DFT results

Q: What does ωB97X-D3(BJ) give for the post-reactive complex in the gas-phase reaction of PtF6 with CH3OH to give Pt(CH3O)F5 and HF (triplet)?
A: The r(Pt–F) of the scissile bond is 3.55 Å, the Pt-F MBO (bond broken on reaction) is 0.04, the r(H–O) of the scissile bond is 2.82 Å, the H-O MBO (bond broken on reaction) is 0.00, the d(Pt–O) for the bond formed by the reaction is 2.00 Å and the Mayer bond order for the platinum–oxygen bond established in the course of the reaction is 0.60.

Q: What does ωB97X-D3(BJ) give for an intermediate of the gas-phase ligand exchange PtF6 + SiH2I2 → PtF5I + SiH2FI (triplet, whose only reacting bonds are the old Pt-F and the new Si-F)?
A: The r(Pt–F) of the scissile bond is 2.10 Å, the Pt-F MBO (bond broken on reaction) is 0.27, the r(Si–I) of the scissile bond is 6.09 Å, the Si-I MBO (bond broken on reaction) is 0.00, the d(Pt–I) for the bond formed by the reaction is 3.40 Å and the Mayer bond order for the platinum–iodine bond established in the course of the reaction is 0.00.